Calculated properties

We ran HSE on a copper interstitial (Cu_i) in α-quartz silica (charge +2, spin 1/2, about C1 symmetry, nucleus: Cu with 4 O at 1.89 to 2.26 Å, part of the defect and with the most spin) (remark: not checked against measurements) and found that its quadrupole coupling eQVzz/h of ⁶³Cu is -81.9 MHz and its field-gradient asymmetry η is 0.55. We ran r2SCAN ΔSCF on an In atom (with a share of the trapped electrons; neighbours O at 2.10, 2.37 and 2.41 Å; nearest metal In at 3.01 Å; 1.69 Å from the defect) at an O vacancy (charge 0; the missing O was bonded to 3 In and 1 Zn; nearest metals In at 1.7 Å, In at 1.9 Å, Zn at 2.2 Å, In at 2.7 Å and In at 3.5 Å) in amorphous multicomponent oxide with In, Ga and Zn cations in a mole ratio of 5:1:3 (remark: not checked against measurements; a learned potential made the glass) and found that its core-level In 3d binding-energy shift (relative to its element's mean in the defect-free film) is -0.04 eV. We ran HSE on a pair made of aluminum-site yttrium and an aluminum-site vacancy (YAl–VAl) in aluminum nitride (net spin 2 μB at charge -1 and 1 μB at charge -2, in a metastable form at charge -2) and found that its mass-weighted displacement ΔQ between the charge states (-1/-2) is 1.70 amu^½ Å and its largest displacement of an atom between the charge states (-1/-2) is 0.30 Å. When the anatase phase of TiO2 ((001) film at +0.5% biaxial strain, space group I41/amd, the ideal anatase cell's axes a ≤ b, single domain at 0 K and fixed strain) is calculated with r2SCAN+rVV10 with PBEsol's Born charges and ε∞ (remark: this method missed its lab check), the permittivity between fields of ±1 MV/cm (normal to the film) is 27.6, the polarization induced by 1 MV/cm (normal to the film) is 2.35 μC/cm² and the energy density stored at 1 MV/cm (normal to the film) is 1.16 J/cm³.